First-principles data

Zr3In, (0001) film, about 10 Å thick; DFT (r2SCAN); WF 4.08 eV
(101)-oriented Pd1 Sn4 surface (P4/nbm, tetragonal), 8.5 Å film; DFT (LDA); WF 4.39 eV
(110)-oriented Au1 In1 Pd1 Y1 surface (F-43m, cubic), 7.2 Å film; DFT (r2SCAN); WF 3.79 eV
(110)-oriented B1 Ni3 surface (I-4, tetragonal), 11.8 Å film; r2SCAN+rVV10; WF 5.06 eV
(010)-oriented Ga3 Ge2 Pt1 Sc2 Y1 surface (Amm2, orthorhombic), 17.8 Å film; r2SCAN+SOC; WF 3.39 eV
Ga2 Ir1 Sc1, (110) surface slab, about 8 Å thick (on the ordered crystal's own axes); hybrid DFT (HSE06); WF 3.54 eV
(11-20)-oriented Mo4 Nb2 W3 surface (P-3m1, trigonal), 4.5 Å film; HSEsol; WF 4.49 eV
(001)-oriented Fe4 Mg1 Sn6 surface (I-42m, tetragonal), 9.5 Å film; DFT-PBEsol; WF 4.49 eV
Ti3W4 (R-3m), (0001) surface, 19.0 Å film; DFT-PBEsol; WF 4.59 eV
RhZnSn (F-43m), (110) surface, 6.4 Å film; DFT-PBEsol; WF 4.49 eV
Ca1 In4 Zn1, (110) surface slab, about 13 Å thick (on the ordered crystal's own axes), with Sr for the outermost Ca; DFT (LDA); WF 3.20 eV
(10-10)-oriented Sb2 Sc6 W1 surface (P-62m, hexagonal), 6.5 Å film; mBEEF; WF 3.23 eV
(100)-oriented As3 Ta1 W1 surface (C2/m, monoclinic), 11.0 Å film; DFT (r2SCAN); WF 4.95 eV
(110)-oriented Fe1 Ir1 Ti2 surface (P4/mmm, tetragonal), 8.4 Å film; DFT (r2SCAN) (remark: doubtful); WF 4.41 eV
(001)-oriented Mo2 Nb1 surface (I4/mmm, tetragonal), 4.8 Å film; DFT (r2SCAN); WF 3.60 eV
YZn2Ga, (10-10) film, about 7 Å thick (on the ordered crystal's own axes), with Dy for the outermost Y; DFT (r2SCAN); WF 2.98 eV
Fe2CoPt3, (010) film, about 11 Å thick ({110} on the underlying tetragonal axes), with Ru for the outermost Fe; hybrid DFT (HSE06) (remark: doubtful); WF 4.95 eV
(11-20)-oriented C2 Ga1 Nb4 P1 surface (P-6m2, hexagonal), 4.8 Å film; optB88-vdW; WF 3.81 eV
(110)-oriented Al4 Ni1 Sc1 surface (P2_1/m, monoclinic), 3.8 Å film; BEEF-vdW; WF 4.36 eV
(100)-oriented Cu5 Ge1 surface (C2/m, monoclinic), 15.3 Å film; hybrid DFT (HSE06); WF 4.03 eV
(010)-oriented Ba2 Ga1 Mg2 surface (C2/c, monoclinic), 11.1 Å film; r2SCAN+D3(BJ); WF 2.99 eV
RhCo, (110) film, about 9 Å thick ({100} on the underlying cubic axes), with Ni for the outermost Co; DFT-PBEsol; WF 5.03 eV
Sr2P (R-3m), (10-11) surface, 11.2 Å film; MS-B86bl; WF 2.02 eV
(001)-oriented Ca1 La2 Zn1 surface (Immm, orthorhombic), 6.1 Å film; N12; WF 2.38 eV